Simulation summary

Crystal, Space group, Case, measured, Theory, Remark, Result
KMn3O4, I-4, -, -, HSE06, -, calculated band-gap energy 2.52 eV
CeInGaH, P3m1, -, -, r2SCAN, -, formation energy per atom -0.51 eV/atom
SrCoCuP2, P4/nmm, -, -, r2SCAN, -, formation energy per atom -0.74 eV/atom
LaCuSiS4, Ama2, -, -, r2SCAN, -, formation energy per atom -1.34 eV/atom
Mg3Ni4O8, R-3m, -, -, r2SCAN+U, -, crystal density 5.03 g cm⁻³; energy above the convex hull of competing phases 1 meV atom⁻¹
Ti2TaMo, F-43m, spin-restricted, -, r2SCAN+rVV10, -, formation energy per atom -0.01 eV/atom
FeGeVO5, C2/c, -, -, r2SCAN+U, -, atomic volume 11.9 A^3/atom
CaCu5-type YCo5, -, -, saturation moment per atom = 1.38 μB (average per Co atom), r2SCAN, -, total magnetic moment per atom 1.33 μB per atom
Zr2NiP2, P6_3/mmc, -, -, r2SCAN, -, total magnetic moment per atom 0.00 μB per atom
Ca2LaRuO6, P2_1, -, -, r2SCAN, -, crystal density 5.22 g cm⁻³; energy above the convex hull of competing phases -21 meV atom⁻¹; cohesive energy 5.86 eV/atom
VMnAs2, Pmc2_1, -, -, r2SCAN, -, formation energy per atom -0.52 eV/atom
Mg2Mn5O12, P2/m, -, -, r2SCAN+U, the magnetic order is undecided, max. atomic moment 2.72 μ_B; magnetization 0.84 T; magnetic energy difference ΔE = E_other − EFM (lowest-energy other order) 0.0 meV per magnetic atom
Ta4Fe5Si3, Amm2, spin-restricted, -, PBE, -, crystal density 11.57 g cm⁻³; cohesive energy 6.36 eV/atom; total DOS at the Fermi energy 1.69 per eV per atom
LiHgBO3, P-1, -, -, PBEsol, -, calculated direct gap Eg^dir 1.57 eV
MnZrBr6, R3, -, -, r2SCAN+U+rVV10, -, atomic volume 30.0 A^3/atom
Li4CoTiO6, P2/m, -, -, r2SCAN+U, -, total magnetic moment per atom 0.00 μB per atom
half-Heusler LuNiSb, F-43m, -, -, r2SCAN, -, modulus of rigidity 69 GPa; modulus of elasticity 169 GPa
Th6ScNi3, P6_3mc, -, -, LDA, -, formation energy per atom -0.25 eV/atom
Hf2AlC MAX phase, P63/mmc, -, -, r2SCAN, -, incompressibility 145 GPa
Na5Ni3O8, C2/m, -, -, r2SCAN, the magnetic order is undecided, max. atomic moment 0.87 μ_B; magnetization 0.07 T; magnetic energy difference ΔE = E_other − EFM (lowest-energy other order) 0.0 meV per magnetic atom
Ta2NbAu, P42/mmc, -, -, r2SCAN, -, atomic volume 17.7 A^3/atom
calcite LuBO3, R-3c, -, -, PBEsol, -, thermal pressure coefficient at 300 K (PBEsol) 1.57 MPa/K
Sn2P2S6, P2_1/c, -, -, HSE06, -, calculated direct gap Eg^dir 2.39 eV
Nb3Os5H2, Cmmm, -, -, r2SCAN, -, crystal density 15.97 g cm⁻³; cohesive energy 6.49 eV/atom; total DOS at the Fermi energy 0.50 per eV per atom
PtInSn, F-43m, -, -, r2SCAN, -, modulus of rigidity 32 GPa; modulus of elasticity 86 GPa
BaInO2F, P-6m2, -, -, r2SCAN, -, formation energy per atom -2.45 eV/atom
Rb2FeF4, I4/mmm, element: Fe, -, PBEsol+U+V, -, mean linear-response U 6.60 eV; metal–ligand Hubbard ⟨V⟩ (LR) 1.32 eV; d-orbital contribution to the valence band maximum from PBEsol+U+V 84 %
K2NaAlP2, Ibam, -, "K2NaAlP2 (phase not stated): density = 2.1 g/cm³ (orthorhombic, X-ray density)", r2SCANh, -, calculated direct gap Eg^dir 2.87 eV; crystal density 2.09 g cm⁻³; energy above the convex hull of competing phases -62 meV atom⁻¹
MgIrSi, Pnma, -, -, r2SCAN, -, total magnetic moment per atom 0.00 μB per atom
LiTlBe2S4, I-4, -, -, r2SCAN+rVV10, -, total magnetic moment per atom 0.00 μB per atom
Fe2Se2Cl15, P-1, -, -, r2SCAN+rVV10, -, total magnetic moment per atom 0.05 μB per atom
Na2ZnS2, Ibam, -, -, r2SCAN+rVV10, -, crystal density 2.84 g cm⁻³; energy above the convex hull of competing phases 13 meV atom⁻¹; cohesive energy 3.19 eV/atom